Within r²SCAN+rVV10, the reaction SiH3(NiPr2) → SiH3* + NiPr2* (SiH3(NiPr2) = (diisopropylamino)silane) at a full inhibitor layer of butanethiol (bound by BuSH → C4H9S* + ½ H2; 5.9 per nm²), less one molecule per cell, on clean molybdenum (110) surface (lateral cell area: 1.54 nm²) (remark: not checked against measurements; from a constrained structure, not a true saddle; the inhibitors move aside, over an unknown barrier) is found to have a transition-state level, with the zero of energy at the separated reactants of 2.26 eV, a reaction barrier from the adsorbed state of 2.67 eV and an ETS(inhibited) − ETS(uninhibited), each at its best site of 5.00 eV.
Within r²SCAN+rVV10, the reaction [C5H14NSi]* + HfCp(NMe2)3 → NMe2* + [C5H14NSi]Hf(C5H5)(NMe2)2* (HfCp(NMe2)3 = (cyclopentadienyl)tris(dimethylamido)hafnium) at a full inhibitor layer of (dimethylamino)trimethylsilane (bound by SiMe3(NMe2) → SiC5H14N* + ½ H2; 1.9 per nm²) on clean ruthenium (0001) surface (lateral cell area: 1.57 nm²) (remark: not checked against measurements; from a constrained structure, not a true saddle) is found to have a transition-state level, with the zero of energy at the separated reactants of 2.40 eV and a reaction barrier from the adsorbed state of 2.66 eV.
The reaction O-H* + MoO2Cl2 → O-MoO2Cl* + HCl at a full inhibitor layer of pivalic acid (bound by tBuCOOH + OH* → C5H9O2* + H2O; 2.8 per nm²), less one molecule per cell, on a-SiO2 with a surface OH coverage of 4.1 per nm² (lateral cell area: 1.45 nm²) was studied in optB88-vdW//r²SCAN+rVV10 (remark: not checked against measurements; one patch of a glass that a learned potential made; the slab has a lower form), where its transition-state level, with the zero of energy at the separated reactants equals -0.01 eV, its reaction barrier from the adsorbed state equals 0.73 eV, its E(adsorbed products) − E(separated reactants) equals -0.30 eV and its reaction energy between isolated reactants and isolated products equals -0.19 eV.
Within rev-vdW-DF2//r²SCAN+rVV10, the reaction O-H* + HfI4 → O-HfI3* + HI on amorphous Al2O3 with 7.2 OH per nm² (1.11 nm² cell) (remark: r2SCAN+rVV10 missed its lab check on barriers; a higher saddle may lie on the way; a lower path may exist; one patch of a glass that a learned potential made; other bonds change too; the slab has a lower form) is found to have a transition-state level, with the zero of energy at the separated reactants of -1.18 eV.
The reaction [S]* + SiH3(NiPr2) → NiPr2* + [S]SiH3 (SiH3(NiPr2) = (diisopropylamino)silane) at a full inhibitor layer of butanethiol (bound by BuSH → C4H9* + S* + ½ H2; 2.7 per nm²) on clean tungsten (110) surface (lateral cell area: 1.48 nm²) was studied in optB88-vdW//r²SCAN+rVV10 (remark: not checked against measurements; from a constrained structure, not a true saddle), where its transition-state level, with the zero of energy at the separated reactants equals 2.71 eV and its reaction barrier from the adsorbed state equals 4.15 eV.
The reaction O-[C6H11]* + Ru(EtCp)2 → O-Ru(EtCp)* + [C6H11]EtCp* (Ru(EtCp)2 = bis(ethylcyclopentadienyl)ruthenium) at a full inhibitor layer of 3-hexyne (bound by hexyne + H* → C6H11*; 3.0 per nm²) on hydroxylated (-111) surface of monoclinic ZrO2, with 4.5 bridging OH groups per nm² (lateral cell area: 1.33 nm²) was studied in HSE06-D3(BJ)//r²SCAN+rVV10 (remark: not checked against measurements; from a constrained structure, not a true saddle), where its transition-state level, with the zero of energy at the separated reactants equals 7.85 eV and its reaction barrier from the adsorbed state equals 8.55 eV.
The reaction HfI4 → HfI3* + I* at a full inhibitor layer of butanethiol (bound by BuSH → C4H9S* + ½ H2; 6.1 per nm²), less one molecule per cell, on clean copper (111) surface (lateral cell area: 1.48 nm²) was studied in r²SCAN+rVV10 (remark: not checked against measurements; includes a rearrangement of the surface; the inhibitors move aside, over an unknown barrier; the top may be a constrained point on the way into the layer), where its transition-state level, with the zero of energy at the separated reactants equals 0.34 eV and its ETS(inhibited) − ETS(uninhibited), each at its best site equals 2.97 eV.
The reaction O-H* + Hf(MeCp)2Me(OMe) → O-Hf(MeCp)2(OMe)* + CH4 (Hf(MeCp)2Me(OMe) = methoxo(methyl)bis(methylcyclopentadienyl)hafnium) at a full inhibitor layer of (dimethylamino)trimethylsilane (bound by SiMe3(NMe2) + H* → SiC3H9* + C2H7N; 2.5 per nm²), less one molecule per cell, on amorphous HfO2 with 6.7 OH per nm² (1.19 nm² cell) was studied in ωB97M-V//r²SCAN+rVV10 (remark: not checked against measurements; a spectator ligand has slipped on or left its metal; an unconfirmed saddle; one patch of a glass that a learned potential made), where its transition-state level, with the zero of energy at the separated reactants equals 0.46 eV, its reaction barrier from the adsorbed state equals 1.81 eV and its ETS(inhibited) − ETS(uninhibited), each at its best site equals 0.95 eV.